Computed values

formula & symmetry & system & functional & remark & result \\
\hline
YAlO3 & R3m, #160 & - & HSE06@PBE & - & calculated smallest direct gap 3.712 eV \\
CSiO4 & P-6m2 & - & PBEsol & - & energy of formation -1.7 eV/atom \\
Ti2TaNbSe8 & C2/m, #12 & - & PBEsol & - & energy of formation -0.9 eV/atom \\
In4Al2N3As3 & Pmm2, #25 & -2% biaxial strain in the (001) plane & MACE-MPA-0 (machine-learned potential) & doubtful: it relaxed to a cell whose proportions differ from the given one's by over 8% & volume 19 Å³/atom \\